First-principles data

crystal	space group	system	functional	volume [Å³ per atom]
YScIn2N4	I4/mmm	-	DFT-PBEsol	12.7
ordered Y3Al0.5Ga0.5Se2	C2/m	ε_biax = +1.5% in the (001) plane	PET-OMAD-S (machine-learned potential)	24.3
AgZn2AlSe4	I-42m	-	r2SCAN+D3(BJ)	23.3
In3Al3Sb2As4	P3m1	ε_biax = -3% in the (11-20) plane	DFT-HSE06	26.7